regular Ge-Ge bond with an added N atom near the GeO2/Ge(001) interface, in the germanium, 1.1 Å away from interface 1 / r2SCAN meta-GGA (remark: one site in one model; not checked against measurements) / binding energy of N relative to a free N atom (positive if bound), charge state 0 before and after binding 3.49 eV
oxygen vacancy with an added nitrogen atom near the interface of orthorhombic Hf0.5Zr0.5O2(100) deposited on amorphous SiO2, in orthorhombic Hf0.5Zr0.5O2, 0.7 Å from interface 1 / HISS (remark: one site in one model; a lower state of another sort isn't counted; includes a wider rearrangement of the stack; not checked against measurements) / binding energy of N relative to a free N atom (positive if bound), charge state +2 before and after binding 1.81 eV / binding energy (positive if bound) relative to a free N atom (Fermi level at mid-gap of orthorhombic Hf0.5Zr0.5O2) 2.03 eV
V_O–N complex near the a-La2O3/a-HfO2 interface, a-HfO2 side of interface 1, d = 0.5 Å / HSE06 hybrid DFT (remark: one site in one model; includes a wider rearrangement of the stack; not checked against measurements) / binding energy of N relative to a free N atom (positive if bound), charge state +1 before and after binding 4.44 eV
V_O–N complex near the a-ZrO2/a-SiO2 interface, a-ZrO2 side of interface 1, d = 1.2 Å / r2SCAN meta-GGA (remark: one site in one model; the defect moves or rebonds away from this site; includes a wider rearrangement of the stack; not checked against measurements) / binding energy of N relative to a free N atom (positive if bound), charge state +1 before and after binding 4.26 eV
V_O–N complex near the a-ZrO2/a-Al2O3 interface, a-Al2O3 side of interface 1, d = 0.1 Å / HISS (remark: one site in one model; includes a wider rearrangement of the stack; a lower structure may be missing; not checked against measurements) / binding energy of N relative to a free N atom (positive if bound), charge state +2 before and after binding 1.73 eV / binding energy E_b referenced to an isolated N atom, positive for a bound state, for the Fermi level at the middle of the amorphous ZrO2 band gap 2.87 eV
an O vacancy with added N near the interface of amorphous SiO2 on amorphous InGaZnO4 (model 2), 0.5 Å into the amorphous SiO2 from interface 2 / HISS (remark: one site in one model; includes a wider rearrangement of the stack; not checked against measurements) / binding energy of N relative to a free N atom (positive if bound), charge state +2 before and after binding 3.62 eV
S vacancy with added N near the interface of amorphous SiO2 on monolayer MoS2, defect depth 1.5 Å from interface 1, host monolayer MoS2 / HISS (remark: one site in one model; a broken-symmetry spin state; not checked against measurements) / binding energy of N relative to a free N atom (positive if bound), charge state -1 before and after binding 5.79 eV
V_O–N complex near the a-HfO2/a-SiO2 interface, a-HfO2 side of interface 1, d = 2.0 Å / r2SCAN meta-GGA (remark: one site in one model; the defect moves or rebonds away from this site; a lower structure may be missing; not checked against measurements) / binding energy of N relative to a free N atom (positive if bound), charge state +2 before and after binding 1.34 eV / binding energy E_b referenced to an isolated N atom, positive for a bound state, for the Fermi level at the middle of the amorphous HfO2 band gap 5.87 eV
an O vacancy with added N near the interface of amorphous HfO2 on amorphous InGa3Zn2O8, 1.0 Å into the amorphous HfO2 from interface 1 / HISS (remark: one site in one model; includes a wider rearrangement of the stack; a lower structure may be missing; the defect moves or rebonds away from this site; not checked against measurements) / binding energy of N relative to a free N atom (positive if bound), charge state +2 before and after binding 1.25 eV / N binding energy with E_F at the valence band edge of a-InGa3Zn2O8 (free-atom reference, positive = bound) 10.51 eV / binding energy E_b referenced to an isolated N atom, positive for a bound state, for the Fermi level at the middle of the amorphous InGa3Zn2O8 band gap 4.79 eV